Computed values

Formula & Symmetry & System & Functional & Result \\
\hline
Pb$_{2}$GeO$_{4}$ & Fddd & - & BEEF-vdW & hole eff. mass (directional harmonic avg.) 1.031 m_e \\
MgSnGe2O6 & R3 & sheet, 2 layers & HISS & theoretical energy gap 4.8 eV \\